## MgAg2SnS4 (I-42m), on the lattice of MgAg2SnSe4
HSEsol results
calculated lowest direct band-gap energy E_dir: 1.410 eV

## zinc-blende ZnSe (F-43m), +5.4% shear strain between [110] and [001]
HSE results
calculated lowest direct band-gap energy E_dir: 2.242 eV
experiment: unstrained ZnSe (F-43m): band gap 2.58 eV (298 K, direct)